Computed values

Within r2SCAN + harmonic transition-state theory, helium diffusing interstitially in tantalum metal (Ta) [P4_2/mnm] (in the fastest direction, nearly isotropic, under 1 bar of He, as if the solution stayed dilute and no compound formed) (remark: not checked against measurements) is found to have a common logarithm of the permeability coefficient in atoms per metre per second at 100 °C of -33.6, a common logarithm of the permeability coefficient in atoms per metre per second at 400 °C of -11.5 and a common logarithm of the permeability coefficient in atoms per metre per second at 800 °C of -1.2.

Within r2SCAN+rVV10 + harmonic transition-state theory on rescaled r2SCAN geometries and vibrations, nitrogen diffusing interstitially in gold (Au) [Fm-3m] (in 1 bar NH3 + 1 bar H2, dilute limit assumed, compound phases excluded) (remark: the same calculation in r2SCAN missed its lab check on diffusivities) is found to have a common logarithm of the permeability coefficient in atoms per metre per second at 100 °C of -45.0, a common logarithm of the permeability coefficient in atoms per metre per second at 400 °C of -14.2 and a common logarithm of the permeability coefficient in atoms per metre per second at 800 °C of 0.3.

Within RPBE + harmonic transition-state theory on rescaled r2SCAN geometries and vibrations, F migration by the interstitial mechanism in TaN [P-62m] (on the way F takes a site of N and pushes that atom out, in the fastest direction, nearly isotropic, under 1 bar of F2, as if the solution stayed dilute and no compound formed) (remark: not checked against measurements; a lower path may have been missed; beyond the dilute limit, so only a formal value) is found to have a common logarithm of the permeability coefficient in atoms per metre per second at 100 °C of -32.4.

P migration by the interstitial mechanism in MoN [Pnma] (at rest P takes a site of N and pushes that atom out, in the fastest direction, along [001], under 1 bar each of PH3 and H2, as if the solution stayed dilute and no compound formed) was studied in r2SCAN + harmonic transition-state theory (remark: not checked against measurements; the defect's cell may have distorted, which slightly raises its energy; the small cell strains the interstitial, raising its energy; the small cell strains the saddle, raising its energy; one saddle of the network is mostly a move of host atoms, with an assumed prefactor; a lower path may have been missed; reaching this path from the most stable site may cost more), where its common logarithm of the permeability coefficient in atoms per metre per second at 100 °C equals -82.3, its common logarithm of the permeability coefficient in atoms per metre per second at 400 °C equals -35.4 and its common logarithm of the permeability coefficient in atoms per metre per second at 800 °C equals -13.6.